crystal, case, method, remark, mean energy of the lowest majority-spin Nb d level in the conduction band (above the valence band edge) [eV], bottom of the lowest majority-spin Nb d level in the conduction band (above the valence band edge) [eV], top of the lowest majority-spin Nb d level in the conduction band (above the valence band edge) [eV], degree of filling of the lowest majority-spin niobium d impurity level in the conduction band [%], share on Nb of the lowest majority-spin Nb d level in the conduction band [%]
InGaZnO4 (R3m) with Nb on 11.1% of the In sites (1.4×10²¹ cm⁻³), "crystal with Ga and Zn in separate layers, periodic array of neutral dopants, at the undoped r2SCAN lattice, site symmetry m, no spin-orbit coupling", TASK on r²SCAN geometries, "not checked against measurements; another form is close in energy, and other methods may prefer it; dopant states pin the Fermi level, so the carrier count is an estimate", 2.86, 2.79, 2.94, 100, 77
InGaZnO4 (R3m) with Nb on 11.1% of the Ga sites (1.4×10²¹ cm⁻³), "crystal with Ga and Zn in separate layers, periodic array of neutral dopants, at the undoped r2SCAN lattice, site symmetry m, no spin-orbit coupling", LAK on r²SCAN geometries, "not checked against measurements; another form is close in energy, and other methods may prefer it", 2.66, 2.65, 2.68, 100, 76
"Nb-doped In2O3 (Ia-3, 6.25% of In sites substituted, 1.9×10²¹ cm⁻³)", "periodic array of neutral dopants, site beside 6 O, at the undoped r2SCAN lattice, site symmetry 2, no spin-orbit coupling", HSE06 on r²SCAN geometries, "not checked against measurements; another form is close in energy, and other methods may prefer it", 3.50, 3.40, 3.54, 100, 73
SnO2 (P42/mnm) with Nb on 4.17% of the Sn sites (1.1×10²¹ cm⁻³), "periodic array of neutral dopants, at the undoped r2SCAN lattice, no spin-orbit coupling", LAK on r²SCAN geometries, "not checked against measurements; dopant states pin the Fermi level, so the carrier count is an estimate", 2.64, 2.61, 2.65, 89, 76